AuAgPt2 (space group R-3m) was studied in r2SCAN, where its 400–700 nm absorption cross section per volume of a sphere in water in the small-particle limit equals 19 μm²/μm³ and its 700–1350 nm absorption cross section per volume of a sphere in water in the small-particle limit equals 4.0 μm²/μm³. Within r2SCAN+rVV10, Ru2I5Cl (space group Amm2) is found to have a 400–700 nm absorption cross section per volume of a sphere in water in the small-particle limit of 13 μm²/μm³ and a 700–1350 nm absorption cross section per volume of a sphere in water in the small-particle limit of 2.0 μm²/μm³. ZrScGe (space group P4/nmm) was studied in r2SCAN, where its 400–700 nm absorption cross section per volume of a sphere in water in the small-particle limit equals 15 μm²/μm³ and its 700–1350 nm absorption cross section per volume of a sphere in water in the small-particle limit equals 5.6 μm²/μm³. Within r2SCAN, ZnTa2Ti2 (space group Fmmm) is found to have a 400–700 nm absorption cross section per volume of a sphere in water in the small-particle limit of 16 μm²/μm³ and a 700–1350 nm absorption cross section per volume of a sphere in water in the small-particle limit of 5.0 μm²/μm³. SnSc2Y (space group P4/mmm) was studied in r2SCAN, where its 400–700 nm absorption cross section per volume of a sphere in water in the small-particle limit equals 19 μm²/μm³ and its 700–1350 nm absorption cross section per volume of a sphere in water in the small-particle limit equals 8.1 μm²/μm³. Within r2SCAN, Al2Cu4Y3 (space group C2/m) is found to have a 400–700 nm absorption cross section per volume of a sphere in water in the small-particle limit of 27 μm²/μm³ and a 700–1350 nm absorption cross section per volume of a sphere in water in the small-particle limit of 4.7 μm²/μm³. Zn2Co2La7 (space group Cmmm) was studied in r2SCAN, where its 400–700 nm absorption cross section per volume of a sphere in water in the small-particle limit equals 17 μm²/μm³ and its 700–1350 nm absorption cross section per volume of a sphere in water in the small-particle limit equals 5.5 μm²/μm³. Within r2SCAN, Y5Ge3C (space group P6_3/mcm) is found to have a 400–700 nm absorption cross section per volume of a sphere in water in the small-particle limit of 15 μm²/μm³ and a 700–1350 nm absorption cross section per volume of a sphere in water in the small-particle limit of 6.3 μm²/μm³. Within r2SCAN, Al3CuCa (space group I4mm) is found to have a 400–700 nm absorption cross section per volume of a sphere in water in the small-particle limit of 13 μm²/μm³ and a 700–1350 nm absorption cross section per volume of a sphere in water in the small-particle limit of 7.0 μm²/μm³. V2Y3N6 (space group I4/mmm) was studied in r2SCAN, where its 400–700 nm absorption cross section per volume of a sphere in water in the small-particle limit equals 10 μm²/μm³ and its 700–1350 nm absorption cross section per volume of a sphere in water in the small-particle limit equals 5.9 μm²/μm³. Within r2SCAN+rVV10, FeY (space group R-3m) is found to have a 400–700 nm absorption cross section per volume of a sphere in water in the small-particle limit of 15 μm²/μm³ and a 700–1350 nm absorption cross section per volume of a sphere in water in the small-particle limit of 6.4 μm²/μm³. Within r2SCAN, GaAg2Mg3Y3 (space group P-62m) is found to have a 400–700 nm absorption cross section per volume of a sphere in water in the small-particle limit of 22 μm²/μm³ and a 700–1350 nm absorption cross section per volume of a sphere in water in the small-particle limit of 5.5 μm²/μm³.